## ordered Cs0.75Rb0.25I (space group Cmmm)
DD-r²SCANH results
computed band gap Eg: 6.51 eV

## ordered Sn0.875Si0.125 (space group R3m), +1.5% biaxial strain parallel to (11-20), zero out-of-plane strain
r²SCAN+SOC results
average DOS within approximately ±0.2 eV of the Fermi level: 0.051 states/eV per atom

## 3R-WS2 (space group R3m), +3.6% uniaxial strain along [11-20]
DFT (LDA) results
strain energy per atom: 15.34 meV per atom
σ (uniaxial, tension positive): 7.827 GPa

## ordered Cu2Al0.5Ga0.5S3 (space group Cm)
hybrid DFT (HSE06) results
formation enthalpy: -0.60 eV atom⁻¹